Computed values

α-quartz silica (space group P3221), Al atom occupying a Si lattice site next to a Cu interstitial defect, charge +1, spin 1/2, about C1 symmetry, nucleus: O with 1 Si at 1.64 Å, 1 Al at 1.81 Å and 1 Cu at 1.86 Å, 1.86 Å from the atom with the most spin
functional: r²SCAN on HSE06 geometries
remark: in a test radical the isotropic part was over 25% off the all-electron value
isotropic ¹⁷O hyperfine coupling a: -33.2 MHz
axial ¹⁷O hyperfine coupling b (A∥ = a + 2b): -17.4 MHz

baddeleyite-type hafnium oxide, Sc atom occupying a Hf lattice site, charge 0, spin 1/2, about C1 symmetry, nucleus: O with 3 Hf at 2.03 to 2.16 Å, 2.77 Å from the atom with the most spin
functional: HSE06
remark: a lower, rearranged state exists
isotropic ¹⁷O hyperfine coupling a: -8.25 MHz
axial ¹⁷O hyperfine coupling b (A∥ = a + 2b): -8.89 MHz
quadrupole coupling eQVzz/h of ¹⁷O: -1.19 MHz
field-gradient asymmetry η: 0.56
net spin on the atom (in its Voronoi cell): 0.050 electrons
net s spin on the atom (in its PAW sphere): 0.001 electrons